DFT results

Q: What does RPBE give for ordered Ga$_{0.5}$Al$_{0.5}$Sb (P-4m2, No. 115) ((001) biaxial strain, ε = -3%)?
A: The E$_{strain}$ is 14.70 meV per atom and the average in-plane stress (tensile positive) is -2.545 GPa.

Q: What does DFT (PBEsol) give for lanthanum lutetium oxide (P2$_1$/m, No. 11) (+2.4% biaxial strain parallel to (100), zero out-of-plane strain)?
A: The E$_{strain}$ is 15.54 meV per atom and the average in-plane stress (tensile positive) is 7.167 GPa.

Q: What does PET-OMat-S (machine-learned potential) give for MoAl$_2$ (P4/mmm, No. 123) ((001) biaxial strain, ε = -1.5%)?
A: The E$_{strain}$ is 4.145 meV per atom and the average in-plane stress (tensile positive) is -2.155 GPa.

Task: estimate the MACE-MPA-0 (machine-learned potential) result for LaMnFeGe$_2$ (I-4m2, No. 119) (uniaxial [110] strain of +1.5%).
Answer: E$_{strain}$ 1.251 meV per atom and uniaxial stress σ (positive in tension) 1.413 GPa

Q: What does EAM (force field) give for FePtNi (P3m1, No. 156) ((0001) biaxial strain, ε = -2%)?
A: The E$_{strain}$ is 10.70 meV per atom and the average in-plane stress (tensile positive) is -7.387 GPa.

Task: estimate the PET-MAD-S 1.6 (machine-learned potential) result for V$_2$W$_3$N$_5$ (P-6m2, No. 187) (+2.4% axial strain along [0001] at fixed cross-section).
Answer: E$_{strain}$ 11.26 meV per atom and uniaxial stress σ (positive in tension) 15.57 GPa

Q: What does RPBE give for bismuth oxyselenide (I4/mmm, No. 139) ((110) biaxial strain, ε = +0.8%)?
A: The E$_{strain}$ is 1.081 meV per atom and the average in-plane stress (tensile positive) is 1.016 GPa.

Q: What does PET-MAD-S 1.6+D3(BJ) (machine-learned potential) give for ordered Zr$_{0.5}$Hf$_{0.25}$Ti$_{0.25}$O$_2$ (Immm, No. 71) ((001) biaxial strain, ε = +1.6%)?
A: The E$_{strain}$ is 11.12 meV per atom and the average in-plane stress (tensile positive) is 8.936 GPa.

Q: What does MACE-MPA-0 (machine-learned potential) give for lithium nickel dioxide (C2/m, No. 12) ((100) biaxial strain, ε = +4.5%)?
A: The E$_{strain}$ is 20.46 meV per atom and the average in-plane stress (tensile positive) is 6.384 GPa.

Q: What does DFT (PBE) give for potassium hexabromoselenate(IV) (Fm-3m, No. 225) (+2% axial strain along [111] at fixed cross-section)?
A: The E$_{strain}$ is 0.467 meV per atom and the uniaxial stress σ (positive in tension) is 0.354 GPa.

Task: estimate the PET-MAD-S 1.6 (machine-learned potential) result for ordered W$_3$Ga$_{0.5}$Al$_{0.5}$ (Pm-3, No. 200) (uniaxial [110] strain of -2.4%).
Answer: E$_{strain}$ 8.224 meV per atom and uniaxial stress σ (positive in tension) -7.275 GPa

Q: What does Tersoff (force field) give for 15R-carborundum (+1.5% biaxial strain parallel to (0001), zero out-of-plane strain)?
A: The E$_{strain}$ is 8.519 meV per atom and the average in-plane stress (tensile positive) is 8.523 GPa.

Task: estimate the MACE-MPA-0 (machine-learned potential) result for ordered Ga$_{1.5}$Al$_{0.5}$NAs (Cmm2, No. 35) ((001) biaxial strain, ε = -1%) (remark: doubtful: it relaxed to a cell whose proportions differ from the given one's by over 8%).
Answer: E$_{strain}$ 0.831 meV per atom and average in-plane stress (tensile positive) -0.807 GPa

Task: estimate the rVV10 result for h-boron nitride ((0001) biaxial strain, ε = +2%).
Answer: E$_{strain}$ 22.45 meV per atom and average in-plane stress (tensile positive) 18.72 GPa

Task: estimate the SevenNet-l3i5 (machine-learned potential) result for lithium calcium germanate (I-42m, No. 121) ((001) biaxial strain, ε = -0.5%).
Answer: E$_{strain}$ 0.231 meV per atom and average in-plane stress (tensile positive) -0.655 GPa

Task: estimate the Stillinger-Weber (force field) result for Cd6ZnS7 (I-4m2) (-3% biaxial strain in the (110) plane).
Answer: E$_{strain}$ 17.27 meV per atom and average in-plane stress (tensile positive) -4.047 GPa

Q: What does MACE-MPA-0+D3(BJ) (machine-learned potential) give for CdCl2-type nickelous chloride (R-3m, No. 166) ((0001) biaxial strain, ε = -4.5%)?
A: The E$_{strain}$ is 40.80 meV per atom and the average in-plane stress (tensile positive) is -7.543 GPa.

Q: What does PET-OMAD-S (machine-learned potential) give for zinc-blende gallium monophosphide ((110) biaxial strain, ε = -2%)?
A: The E$_{strain}$ is 8.297 meV per atom and the average in-plane stress (tensile positive) is -3.362 GPa.

Task: estimate the DFT (PBE) result for HfSnO4 (Cmmm) (+2% uniaxial strain along [100]).
Answer: E$_{strain}$ 4.600 meV per atom and uniaxial stress σ (positive in tension) 6.019 GPa

Task: estimate the r2SCAN meta-GGA result for trigonal potassium germanium fluoride (uniaxial [0001] strain of +1%).
Answer: E$_{strain}$ 0.007 meV per atom and uniaxial stress σ (positive in tension) 0.497 GPa

Task: estimate the CHGNet 0.3.0 (machine-learned potential) result for Fe7Co4Ni3 (P4/mmm) (-2.25% uniaxial strain along [001]).
Answer: E$_{strain}$ 1.476 meV per atom and uniaxial stress σ (positive in tension) -2.065 GPa

Q: What does PBEsol+D3(BJ) give for zinc-blende ZnS (F-43m) (+0.75% biaxial strain in the (110) plane)?
A: The E$_{strain}$ is 1.119 meV per atom and the average in-plane stress (tensile positive) is 1.175 GPa.

Task: estimate the DFT (PBEsol) result for ordered Si$_{3.5}$Ge$_{1.5}$C$_2$ (Imm2, No. 44) (-3.6% biaxial strain parallel to (001), zero out-of-plane strain) (remark: doubtful).
Answer: E$_{strain}$ 39.05 meV per atom

Q: What does WC give for BeGa$_2$O$_4$ (P2$_1$/m, No. 11) ((001) biaxial strain, ε = +1.2%)?
A: The E$_{strain}$ is 2.063 meV per atom and the average in-plane stress (tensile positive) is 2.369 GPa.

Task: estimate the PET-OMAD-S (machine-learned potential) result for a 2D sheet of NbWMo$_2$S$_5$Se$_3$ (in-plane strain: -2%, biaxial).
Answer: E$_{strain}$ 10.91 meV per atom and mean normal membrane stress (tension positive) -2.993 N/m

Task: estimate the DFT (PBE) result for ordered In$_{0.75}$Al$_{0.25}$Sb$_{0.75}$As$_{0.25}$ (Pm, No. 6) (uniaxial [010] strain of +3.6%).
Answer: E$_{strain}$ 6.528 meV per atom and uniaxial stress σ (positive in tension) 1.742 GPa

Q: What does PBE+D3(BJ) give for ordered WS$_{1.5}$Se$_{0.5}$ (P3m1, No. 156) ((0001) biaxial strain, ε = -0.5%)?
A: The E$_{strain}$ is 0.807 meV per atom and the average in-plane stress (tensile positive) is -1.448 GPa.

Q: What does DFT (PBEsol) give for HgZn3S2Te2 (P3m1) (-3% biaxial strain in the (0001) plane)?
A: The E$_{strain}$ is 16.12 meV per atom and the average in-plane stress (tensile positive) is -3.444 GPa.

Q: What does PET-OMat-S+D3(BJ) (machine-learned potential) give for IrCuF$_8$ (Imm2, No. 44) (-2.25% axial strain along [100] at fixed cross-section)?
A: The E$_{strain}$ is 2.473 meV per atom and the uniaxial stress σ (positive in tension) is -2.698 GPa.

Task: estimate the revPBE result for Al$_3$PAs$_2$ (Imm2, No. 44) (uniaxial [100] strain of +1%).
Answer: E$_{strain}$ 0.752 meV per atom and uniaxial stress σ (positive in tension) 1.074 GPa

Task: estimate the PET-OMat-S (machine-learned potential) result for CoNi$_3$ (R-3m, No. 166) (uniaxial [0001] strain of -1.5%).
Answer: E$_{strain}$ 2.589 meV per atom and uniaxial stress σ (positive in tension) -5.198 GPa

Task: estimate the DFT (PBE) result for wurtzite magnesium telluride (P6$_3$mc, No. 186) ((0001) biaxial strain, ε = -1.2%).
Answer: E$_{strain}$ 1.902 meV per atom and average in-plane stress (tensile positive) -0.739 GPa